Computed values

Task: estimate the r2SCAN result for the (010) surface of Lu15GaO16Se8 (Cm).
Answer: surface energy 1.02 J/m2

Q: What does r2SCAN+rVV10 give for trigonal ZnB₂C₈N₈ (P3̄m1)?
A: The volume is 14.9 Å³/atom.

Task: estimate the r2SCAN result for tetragonal ScNi₄P₂ (P4₂/mnm).
Answer: volume 12.0 Å³/atom

Task: estimate the r2SCAN result for pyrochlore Ho₂Sn₂O₇.
Answer: volume 12.6 Å³/atom